Relaxed structures from a DFT study of interstitial O near the interface of amorphous HfO2 on amorphous InGaZnO4

They can include metastable forms and reference structures, such as a clean host or a free molecule. Learned potentials proposed many of the starting structures, and made any amorphous part.

A periodic cell (Ga20Hf40In20O161Zn20), relaxed in r2SCAN:
261
Lattice="11 0 0 0 11 0 0 0 26.3517" pbc="T T T"
O 7.852 0.973 0.07
O 6.035 8.408 0.131
In 1.754 9.342 0.251
O 4.38 5.725 0.442
O 5.154 0.086 0.479
O 3.442 8.259 0.699
Ga 0.968 4.32 0.785
In 9.506 2.179 0.858
Zn 5.257 2.013 1.016
O 10.591 5.654 1.059
O 0.245 8.037 1.139
Zn 6.993 7.473 1.596
O 7.621 9.741 1.569
O 7.185 5.389 1.724
In 4.87 9.558 1.839
In 1.923 1.055 1.945
In 9.714 9.616 1.854
O 0.772 10.335 1.867
O 0.822 2.853 2.043
Zn 7.283 0.58 2.079
O 1.939 5.333 2.083
O 3.706 2.144 2.244
Ga 9.016 5.504 2.249
O 6.675 2.423 2.346
In 3.664 6.595 2.254
O 8.826 7.428 2.253
Ga 0.66 6.74 2.459
O 9.277 0.865 2.635
O 9.272 3.667 2.638
O 5.386 7.738 2.804
O 3.226 10.426 2.86
Zn 2.989 3.749 2.978
Zn 6.216 4.189 2.961
O 1.976 7.816 3.147
O 5.87 10.857 3.417
O 4.542 4.874 3.524
Ga 1.625 9.606 3.584
Zn 4.251 0.91 3.749
O 10.477 5.947 3.707
Zn 8.186 2.454 3.84
In 0.138 3.873 3.821
O 10.332 9.312 3.922
O 1.249 0.627 4.119
O 7.687 6.002 4.546
In 9.159 7.607 4.515
In 10.215 0.394 4.599
O 2.017 3.968 4.668
In 5.816 7.192 4.777
Ga 6.869 10.383 4.857
O 6.805 3.282 5.027
O 3.695 6.833 4.968
O 7.325 8.656 4.995
O 8.193 0.691 5.234
O 10.207 2.653 5.205
O 3.767 1.716 5.42
O 2.063 9.434 5.454
In 3.668 4.825 5.593
Ga 7.29 4.821 5.901
In 2.034 0.634 6.108
Zn 5.457 2.174 6.065
Ga 3.012 8.021 6.144
O 6.004 0.092 6.344
O 5.664 5.607 6.346
O 9.932 7.54 6.489
O 10.971 10.761 6.51
O 4.774 8.479 6.73
Zn 0.404 8.816 6.78
Ga 10.651 3.072 6.95
Ga 7.755 0.991 7.092
O 0.09 4.783 7.447
O 8.358 4.908 7.405
O 1.842 7.446 7.427
Ga 4.891 10.155 7.482
O 1.012 1.94 7.624
O 3.294 4.507 7.614
Ga 9.781 6.118 7.595
O 6.481 2.266 7.706
Zn 5.565 6.971 7.749
O 3.153 10.731 7.72
O 9.207 2.183 7.773
Zn 1.754 5.625 8.117
O 8.468 10.611 8.086
In 10.412 0.409 8.454
O 7.209 7.278 8.703
O 0.602 9.551 8.849
In 7.814 3.478 8.93
O 5.752 10.422 9.063
Zn 2.035 2.29 9.181
Ga 4.212 4.54 9.289
O 4.522 6.448 9.283
O 10.268 6.69 9.342
In 7.569 9.201 9.269
Ga 2.384 10.006 9.266
Zn 5.511 1.403 9.45
O 3.947 2.68 9.572
O 6.108 4.482 10.03
O 3.649 8.909 10.008
O 2.407 5.405 10.136
Ga 10.904 8.35 10.084
O 2.163 0.476 10.299
O 7.188 1.967 10.279
O 10.106 0.944 10.422
O 9.027 3.979 10.597
In 6.339 6.602 10.57
Ga 3.159 7.15 10.557
O 9.278 9.048 10.615
Ga 9.637 5.704 10.788
O 1.353 2.765 10.964
O 1.397 7.91 11.088
O 6.494 8.78 11.103
Ga 4.926 9.854 11.105
O 5.076 0.68 11.325
In 8.32 0.656 11.363
Zn 0.658 0.617 11.574
In 3.4 1.841 11.59
O 8.19 6.442 11.633
Zn 6.769 3.347 11.706
Ga 1.708 4.419 11.661
O 10.999 5.223 11.924
O 4.552 6.754 11.9
O 3.5 3.919 12.164
In 9.866 3.238 12.458
In 8.576 8.448 12.56
O 0.283 9.953 12.571
O 4.223 9.421 12.778
O 7.93 2.173 12.89
Ga 4.473 5.229 12.898
Ga 1.054 8.327 12.974
O 8.08 10.508 13.03
O 10.773 1.557 13.205
O 6.201 4.536 13.158
O 2.64 1.012 13.335
O 10.386 7.488 13.381
O 2.007 6.688 13.456
Zn 5.505 8.241 13.47
O 1.167 3.917 13.601
Zn 7.768 5.798 13.735
O 7.208 7.624 13.85
O 9.379 4.603 14.005
Zn 10.262 10.718 13.952
Hf 0.215 5.725 14.145
Zn 3.284 10.318 14.158
Hf 1.427 2.119 14.471
Hf 7.421 0.974 14.623
O 4.258 5.512 14.727
O 1.849 8.855 14.744
O 5.652 2.256 15.053
Hf 2.986 7.129 15.272
O 4.701 8.217 15.308
Hf 5.676 4.233 15.393
O 8.967 10.885 15.394
O 0.669 0.319 15.524
O 8.424 2.361 15.723
O 7.338 5.218 15.719
O 6.091 10.834 15.717
O 2.873 2.619 15.848
O 1.639 5.653 15.839
O 0.085 2.799 15.934
O 10.19 6.012 15.933
O 3.355 10.734 16.061
Hf 9.189 4.263 16.223
Hf 4.522 1.271 16.518
Hf 10.001 1.158 16.576
Hf 1.304 9.734 16.711
Hf 5.83 9.042 16.758
O 7.514 8.063 16.91
O 2.399 7.849 17.14
O 10.805 8.26 17.131
O 5.36 4.25 17.319
Hf 1.76 3.348 17.485
Hf 0.6 6.412 17.459
O 10.88 4.332 17.671
O 10.472 10.601 17.828
O 5.084 7.399 17.888
O 5.851 1.467 18.032
O 8.303 4.603 17.997
Hf 6.736 6.098 18.116
Hf 9.033 8.754 18.125
O 9.328 1.993 18.298
O 3.464 2.267 18.262
O 2.247 10.255 18.348
O 5.096 9.913 18.513
O 1.024 1.961 18.65
O 2.106 5.142 18.565
O 7.959 10.401 18.559
Hf 3.535 8.491 18.998
Hf 5.211 3.211 19.146
O 8.111 7.17 19.171
Hf 9.819 3.792 19.33
O 10.576 6.116 19.325
Hf 9.657 0.438 19.631
Hf 6.295 0.238 19.736
Hf 2.558 0.835 19.672
O 5.817 5.28 19.66
O 1.647 7.765 19.684
O 9.96 8.878 19.983
O 6.842 2.534 20.165
O 4.56 1.268 20.37
Hf 1.366 5.757 20.386
O 0.496 0.153 20.608
O 8.676 4.805 20.624
O 4.245 7.577 20.637
O 2.988 9.917 20.61
O 0.438 4.013 20.732
O 9.703 2.198 20.756
O 4.131 3.816 20.774
O 8.09 0.194 20.909
Hf 9.252 6.741 20.894
Hf 0.786 9.114 21.037
O 2.27 1.969 21.382
O 5.965 9.921 21.414
Hf 4.62 5.698 21.548
Hf 7.502 3.561 21.748
O 0.14 7.007 21.765
O 7.871 7.857 21.815
Hf 0.385 2.208 21.877
O 2.525 5.926 21.997
O 6.458 5.218 22.229
Hf 4.122 2.319 22.324
Hf 4.165 9.226 22.25
Hf 7.894 9.807 22.377
O 2.064 8.681 22.596
O 10.056 9.55 22.575
O 4.027 0.208 22.842
O 6.156 2.412 22.887
O 8.843 5.667 23.037
O 5.046 7.372 23.071
O 8.714 2.887 23.227
O 4.144 4.276 23.204
O 0.634 0.804 23.462
O 0.426 3.38 23.525
Hf 7.109 6.792 23.465
Hf 1.516 6.963 23.475
O 8.525 0.146 23.986
O 7.134 8.857 24.049
O 3.278 2.108 24.296
Hf 9.711 4.349 24.343
Hf 10.407 10.418 24.38
O 3.93 9.246 24.528
O 6.106 0.291 24.581
Hf 7.343 1.917 24.552
O 0.066 6.039 24.609
O 2.949 6.322 24.706
Hf 4.116 0.222 24.88
O 5.935 5.836 24.908
O 0.629 8.623 24.901
Hf 1.217 2.073 25.021
Hf 4.019 4.346 25.175
O 8.28 7.12 25.225
Hf 4.569 7.402 25.365
O 8.298 3.416 25.658
O 8.662 5.797 25.734
O 5.581 3.082 25.761
Hf 7.27 10 25.809
O 10.771 0.861 25.902
Hf 10.206 7.278 25.946
O 9.353 9.356 25.946
O 10.8 3.405 25.969
O 2.317 3.658 26.043
O 2.37 0.402 26.119
Zn 6.83 4.692 26.291

A periodic cell (Ga20Hf40In20O161Zn20, charge -1, net moment 1 μB), relaxed in r2SCAN:
261
Lattice="11 0 0 0 11 0 0 0 26.3517" pbc="T T T"
O 7.836 0.87 0.091
O 6.043 8.336 0.139
In 1.71 9.281 0.248
O 4.323 5.696 0.356
O 5.164 0.035 0.475
O 3.449 8.251 0.639
In 9.476 2.06 0.884
Ga 1.038 4.217 0.875
Zn 5.282 1.981 1.025
O 10.794 5.597 1.101
O 0.183 8.002 1.069
Zn 6.966 7.404 1.637
O 7.617 9.659 1.614
O 7.008 5.317 1.696
Ga 8.921 5.375 1.691
In 4.844 9.504 1.834
In 9.711 9.486 1.837
O 0.759 10.299 1.87
In 1.942 1.006 1.977
Zn 7.274 0.497 2.135
O 0.878 2.804 2.152
O 2.024 5.238 2.181
In 3.676 6.526 2.2
O 8.828 7.244 2.213
O 3.734 2.095 2.269
O 6.687 2.349 2.377
Ga 0.672 6.706 2.442
O 9.28 3.709 2.52
O 9.249 0.867 2.675
O 5.346 7.683 2.805
O 3.229 10.393 2.871
Zn 6.209 4.117 2.998
O 2.022 7.813 3.022
Zn 2.99 3.66 3.083
O 5.867 10.768 3.443
O 4.55 4.823 3.594
Ga 1.63 9.553 3.57
Zn 4.285 0.858 3.755
Zn 8.256 2.483 3.809
In 0.112 3.968 3.818
O 10.708 6.032 3.889
O 10.285 9.235 3.9
O 1.237 0.554 4.123
In 9.156 7.439 4.45
In 10.201 0.319 4.574
O 7.621 5.922 4.586
O 1.983 3.848 4.767
In 5.782 7.092 4.768
Ga 6.884 10.282 4.875
O 3.66 6.789 5.014
O 7.309 8.547 4.969
O 10.151 2.673 5.144
O 6.846 3.194 5.053
O 8.205 0.588 5.255
O 3.781 1.647 5.429
O 2.025 9.365 5.447
In 3.614 4.784 5.636
Ga 7.25 4.751 5.935
Zn 5.478 2.11 6.045
In 2.021 0.603 6.091
Ga 2.987 7.985 6.182
O 6.016 0.029 6.355
O 5.616 5.515 6.402
O 9.871 7.528 6.487
O 10.959 10.74 6.502
Zn 0.356 8.783 6.736
O 4.747 8.445 6.763
Ga 10.644 3.057 6.889
Ga 7.762 0.954 7.075
O 8.328 4.893 7.432
O 0.056 4.759 7.454
O 1.805 7.439 7.469
Ga 4.876 10.126 7.488
O 1.002 1.93 7.598
Ga 9.755 6.104 7.581
O 6.482 2.223 7.712
O 9.21 2.166 7.74
O 3.232 4.48 7.665
Zn 5.569 6.938 7.742
O 3.137 10.708 7.705
Zn 1.706 5.617 8.141
O 8.468 10.612 8.126
In 10.417 0.413 8.443
O 7.204 7.27 8.706
O 0.584 9.559 8.845
In 7.833 3.443 8.926
Zn 2.049 2.311 9.136
O 5.734 10.404 9.074
Ga 4.209 4.535 9.298
O 4.526 6.433 9.294
O 10.268 6.686 9.332
In 7.568 9.19 9.273
Ga 2.364 9.998 9.255
Zn 5.53 1.399 9.433
O 3.96 2.672 9.559
O 6.115 4.468 10.043
O 3.642 8.903 9.98
Ga 10.897 8.348 10.068
O 2.391 5.428 10.158
O 2.171 0.479 10.28
O 7.203 1.956 10.288
O 10.112 0.964 10.413
O 9.026 3.977 10.6
In 6.348 6.592 10.567
Ga 3.155 7.159 10.552
O 9.28 9.053 10.624
Ga 9.64 5.702 10.773
O 1.38 2.776 10.939
O 1.39 7.939 11.083
O 6.493 8.785 11.107
Ga 4.926 9.871 11.056
O 5.094 0.693 11.314
In 8.341 0.651 11.37
Zn 0.668 0.657 11.555
In 3.412 1.844 11.56
O 8.202 6.448 11.622
Zn 6.772 3.351 11.699
Ga 1.715 4.424 11.662
O 10.991 5.228 11.926
O 4.558 6.767 11.902
O 3.53 3.927 12.134
In 9.855 3.267 12.471
In 8.589 8.464 12.567
O 0.299 10.007 12.579
O 4.199 9.442 12.723
O 7.944 2.193 12.896
Ga 4.488 5.233 12.887
Ga 1.064 8.378 12.963
O 8.141 10.533 13.065
O 10.813 1.613 13.202
O 6.219 4.551 13.165
O 2.689 1.056 13.339
O 2.005 6.737 13.448
O 10.401 7.524 13.381
Zn 5.49 8.237 13.377
O 1.222 3.973 13.585
Zn 7.782 5.818 13.721
O 7.189 7.624 13.8
O 9.386 4.641 14.019
Zn 10.289 10.78 13.962
Hf 0.226 5.76 14.139
Zn 3.338 10.357 14.144
Hf 1.476 2.176 14.46
Hf 7.475 1.035 14.651
O 4.26 5.543 14.711
O 1.879 8.916 14.726
O 5.698 2.325 15.072
Hf 2.999 7.171 15.24
O 4.698 8.269 15.221
Hf 5.692 4.289 15.39
O 9.033 10.97 15.434
O 0.729 0.397 15.528
O 8.473 2.432 15.744
O 7.338 5.298 15.75
O 6.111 10.935 15.702
O 2.918 2.679 15.849
O 1.653 5.691 15.825
O 0.136 2.885 15.9
O 10.207 6.065 15.935
O 3.441 10.772 16.058
Hf 9.204 4.331 16.254
Hf 4.555 1.353 16.541
Hf 10.075 1.261 16.611
O 7.568 8.425 16.642
Hf 5.786 9.136 16.676
Hf 1.347 9.797 16.679
O 10.859 8.339 17.04
O 2.443 7.895 17.114
O 5.383 4.272 17.322
Hf 0.635 6.482 17.438
Hf 1.779 3.402 17.48
O 10.869 4.338 17.689
O 5.139 7.445 17.803
O 10.483 10.66 17.818
Hf 9.036 8.932 17.905
O 8.288 4.629 18.02
O 5.88 1.51 18.068
Hf 6.651 6.071 18.078
O 9.341 2.046 18.327
O 3.486 2.317 18.281
O 2.28 10.299 18.327
O 1.048 1.938 18.541
O 5.117 9.934 18.516
O 2.107 5.199 18.552
O 7.979 10.521 18.561
O 8.105 7.296 18.886
Hf 3.524 8.537 18.984
Hf 5.265 3.25 19.21
O 10.587 6.153 19.225
Hf 9.769 3.865 19.367
O 5.758 5.353 19.625
O 1.626 7.81 19.632
Hf 6.282 0.219 19.74
Hf 9.622 0.491 19.655
Hf 2.551 0.887 19.664
O 9.946 8.917 19.862
O 6.914 2.736 20.235
O 4.608 1.317 20.387
Hf 1.325 5.795 20.378
O 0.499 0.206 20.559
Hf 9.244 6.992 20.584
O 4.21 7.599 20.6
O 2.984 9.957 20.588
O 0.446 4.029 20.708
O 8.728 4.987 20.686
O 9.686 2.257 20.789
O 4.112 3.839 20.78
O 8.059 0.197 20.941
Hf 0.775 9.167 21.009
O 2.264 1.99 21.392
O 5.951 9.896 21.402
Hf 4.565 5.732 21.554
O 0.065 7.045 21.685
O 7.823 7.815 21.717
Hf 0.373 2.23 21.925
Hf 7.633 3.663 21.906
O 2.466 5.944 21.991
O 6.397 5.254 22.146
Hf 4.136 9.229 22.246
Hf 4.148 2.343 22.331
O 10.067 9.624 22.427
Hf 7.871 9.755 22.367
O 2.036 8.681 22.543
O 4.037 0.217 22.827
O 6.204 2.479 22.933
O 4.983 7.355 23.042
O 4.119 4.285 23.215
O 8.829 2.694 23.316
O 8.532 5.226 23.291
O 0.62 0.75 23.447
Hf 7.134 6.736 23.419
Hf 1.442 6.973 23.471
O 0.443 3.337 23.6
O 8.485 0 24.007
O 7.014 8.801 24.045
O 8.949 7.546 24.137
O 3.264 2.085 24.284
Hf 10.397 10.321 24.338
Hf 7.375 1.826 24.545
Hf 9.703 4.235 24.542
O 3.918 9.247 24.482
O 6.09 0.246 24.564
O 0.015 5.953 24.564
O 2.89 6.355 24.675
O 0.625 8.62 24.838
Hf 4.109 0.209 24.873
O 6.001 5.911 24.902
Hf 1.204 1.97 25.045
Hf 3.965 4.298 25.191
Hf 4.559 7.394 25.299
O 8.239 3.284 25.729
O 5.522 3.072 25.776
Hf 7.233 9.944 25.83
O 10.738 0.719 25.865
Hf 10.079 7.203 25.863
O 9.267 9.249 25.965
O 2.367 0.366 26.126
O 10.818 3.249 26.088
O 2.308 3.568 26.064
O 8.75 5.705 26.077
Zn 6.817 4.684 26.208

A periodic cell (Ga20Hf40In20O161Zn20, net moment 2 μB), relaxed in r2SCAN:
261
Lattice="11 0 0 0 11 0 0 0 26.3517" pbc="T T T"
O 7.829 0.838 0.158
O 6.066 8.322 0.16
In 1.715 9.269 0.234
O 4.331 5.694 0.37
O 5.179 0.034 0.48
O 3.455 8.246 0.641
In 9.505 2.063 0.896
Ga 1.047 4.221 0.875
Zn 5.259 1.999 1.007
O 10.795 5.6 1.104
O 0.178 8.006 1.075
Zn 6.941 7.338 1.643
O 7.595 9.687 1.645
O 7.009 5.275 1.723
Ga 8.935 5.357 1.699
In 4.84 9.489 1.816
In 9.735 9.516 1.825
O 0.799 10.286 1.881
In 1.953 1.006 1.97
Zn 7.252 0.519 2.08
O 0.877 2.798 2.15
O 2.017 5.235 2.192
In 3.685 6.508 2.223
O 8.8 7.253 2.174
O 3.743 2.096 2.263
O 6.725 2.348 2.335
Ga 0.678 6.715 2.439
O 9.288 3.691 2.531
O 9.242 0.817 2.653
O 5.353 7.687 2.814
O 3.272 10.395 2.894
O 2.035 7.811 3.018
Zn 2.986 3.651 3.09
Zn 6.234 4.099 3.065
O 5.926 10.84 3.396
O 4.547 4.801 3.588
Ga 1.672 9.554 3.571
Zn 4.297 0.87 3.756
In 0.122 3.978 3.819
Zn 8.309 2.471 3.866
O 10.673 6.039 3.856
O 10.258 9.235 3.884
O 1.251 0.554 4.118
In 9.15 7.457 4.454
In 10.218 0.299 4.576
O 7.608 5.956 4.585
O 1.981 3.853 4.77
In 5.778 7.14 4.802
O 7.316 8.588 4.941
Ga 6.912 10.322 4.857
O 6.828 3.235 5.002
O 3.659 6.788 4.993
O 10.15 2.677 5.134
O 8.217 0.638 5.239
O 3.783 1.667 5.414
O 2.035 9.366 5.441
In 3.617 4.79 5.641
Ga 7.247 4.775 5.932
Zn 5.474 2.126 6.048
In 2.029 0.606 6.093
Ga 2.99 7.979 6.173
O 6.012 0.045 6.319
O 5.614 5.529 6.399
O 9.875 7.529 6.481
O 10.968 10.735 6.496
O 4.765 8.44 6.73
Zn 0.364 8.777 6.756
Ga 10.648 3.058 6.888
Ga 7.774 0.966 7.079
O 0.062 4.762 7.438
O 8.335 4.889 7.417
O 1.813 7.432 7.458
Ga 4.891 10.125 7.465
O 1.008 1.929 7.587
Ga 9.76 6.105 7.579
O 6.496 2.24 7.686
O 9.217 2.167 7.739
O 3.237 4.481 7.663
O 3.149 10.697 7.69
Zn 5.567 6.94 7.756
O 8.479 10.6 8.09
Zn 1.708 5.613 8.151
In 10.423 0.407 8.442
O 7.209 7.27 8.702
O 0.593 9.552 8.833
In 7.835 3.453 8.928
O 5.752 10.411 9.042
Zn 2.05 2.308 9.135
Ga 2.375 9.996 9.249
Ga 4.21 4.533 9.304
O 4.527 6.432 9.297
O 10.279 6.683 9.327
In 7.575 9.193 9.265
Zn 5.528 1.394 9.428
O 3.964 2.668 9.551
O 6.119 4.47 10.04
O 3.653 8.903 9.974
Ga 10.903 8.348 10.067
O 2.391 5.427 10.154
O 2.168 0.479 10.267
O 7.203 1.954 10.273
O 10.11 0.958 10.407
O 9.032 3.978 10.595
In 6.353 6.597 10.571
Ga 3.157 7.16 10.556
O 9.285 9.053 10.614
Ga 9.645 5.704 10.772
O 1.384 2.772 10.936
O 1.398 7.943 11.081
O 6.496 8.791 11.096
Ga 4.925 9.864 11.065
O 5.092 0.685 11.301
In 8.338 0.655 11.369
Zn 0.668 0.656 11.552
In 3.412 1.841 11.557
O 8.207 6.451 11.618
Zn 6.77 3.353 11.696
Ga 1.717 4.42 11.661
O 10.994 5.225 11.925
O 4.561 6.768 11.902
O 3.538 3.928 12.12
In 9.851 3.269 12.473
In 8.595 8.467 12.564
O 0.3 10.007 12.578
O 4.2 9.438 12.73
O 7.939 2.195 12.89
Ga 4.488 5.233 12.886
Ga 1.066 8.379 12.964
O 8.146 10.535 13.062
O 10.812 1.614 13.199
O 6.22 4.554 13.165
O 2.691 1.055 13.337
O 2.007 6.738 13.448
O 10.404 7.523 13.376
Zn 5.492 8.236 13.388
O 1.23 3.973 13.584
Zn 7.783 5.821 13.72
O 7.194 7.627 13.796
O 9.386 4.642 14.02
Zn 10.286 10.78 13.959
Hf 0.227 5.759 14.136
Zn 3.334 10.356 14.146
Hf 1.476 2.174 14.458
Hf 7.473 1.036 14.65
O 4.257 5.54 14.71
O 1.878 8.915 14.731
O 5.697 2.325 15.071
Hf 2.998 7.168 15.242
O 4.699 8.264 15.228
Hf 5.692 4.289 15.387
O 9.03 10.971 15.435
O 0.726 0.394 15.53
O 8.473 2.435 15.741
O 6.111 10.937 15.705
O 7.336 5.302 15.753
O 1.652 5.69 15.827
O 2.916 2.673 15.85
O 0.14 2.883 15.904
O 10.207 6.067 15.933
O 3.442 10.766 16.064
Hf 9.199 4.335 16.252
Hf 4.553 1.351 16.538
Hf 10.072 1.261 16.61
O 7.562 8.425 16.65
Hf 5.78 9.141 16.679
Hf 1.344 9.795 16.679
O 10.854 8.339 17.047
O 2.439 7.893 17.119
O 5.382 4.276 17.322
Hf 0.63 6.48 17.435
Hf 1.775 3.401 17.478
O 10.865 4.341 17.688
O 5.133 7.449 17.813
O 10.475 10.663 17.824
Hf 9.032 8.934 17.907
O 8.285 4.633 18.025
O 5.875 1.51 18.073
Hf 6.646 6.074 18.076
O 9.338 2.049 18.328
O 3.482 2.316 18.282
O 2.273 10.295 18.333
O 5.108 9.936 18.525
O 1.045 1.942 18.552
O 2.103 5.196 18.555
O 7.971 10.52 18.572
O 8.103 7.297 18.892
Hf 3.521 8.534 18.98
Hf 5.256 3.251 19.203
O 10.587 6.15 19.232
Hf 9.766 3.869 19.363
O 5.749 5.354 19.625
O 1.625 7.807 19.643
Hf 6.275 0.22 19.74
Hf 9.613 0.494 19.655
Hf 2.544 0.887 19.66
O 9.946 8.919 19.873
O 6.899 2.732 20.241
O 4.597 1.315 20.393
Hf 1.322 5.787 20.376
O 0.485 0.21 20.575
Hf 9.244 6.997 20.583
O 4.206 7.604 20.608
O 2.966 9.953 20.599
O 0.443 4.023 20.716
O 8.729 4.989 20.696
O 9.669 2.264 20.794
O 4.1 3.838 20.777
O 8.053 0.198 20.952
Hf 0.782 9.165 21.007
O 2.258 1.983 21.4
O 5.945 9.893 21.41
Hf 4.562 5.728 21.542
O 0.063 7.047 21.695
O 7.825 7.816 21.729
Hf 0.364 2.225 21.917
Hf 7.637 3.659 21.894
O 2.462 5.94 21.995
O 6.392 5.245 22.141
Hf 4.132 9.219 22.24
Hf 4.134 2.342 22.321
Hf 7.865 9.756 22.368
O 10.044 9.628 22.453
O 2.027 8.678 22.56
O 4.03 0.212 22.83
O 6.2 2.477 22.942
O 4.975 7.343 23.047
O 4.117 4.281 23.213
O 8.816 2.685 23.321
O 8.516 5.216 23.312
Hf 7.118 6.727 23.411
O 0.609 0.745 23.463
Hf 1.432 6.964 23.464
O 0.434 3.329 23.602
O 6.989 8.797 24.046
O 8.463 10.996 24.05
O 8.913 7.533 24.176
O 3.258 2.085 24.286
Hf 10.392 10.323 24.346
Hf 7.347 1.841 24.535
Hf 9.702 4.223 24.542
O 3.921 9.241 24.493
O 6.081 0.252 24.574
O 0.002 5.953 24.573
O 2.889 6.346 24.683
O 0.603 8.618 24.85
Hf 4.097 0.207 24.863
O 5.996 5.899 24.91
Hf 1.204 1.974 25.045
Hf 3.966 4.302 25.184
Hf 4.552 7.384 25.297
O 8.252 3.244 25.749
O 5.538 3.068 25.762
Hf 7.218 9.932 25.802
O 10.735 0.724 25.89
Hf 10.064 7.192 25.879
O 9.248 9.248 25.999
O 2.369 0.361 26.13
O 10.829 3.259 26.09
O 2.319 3.566 26.071
O 8.743 5.67 26.097
Zn 6.828 4.675 26.21
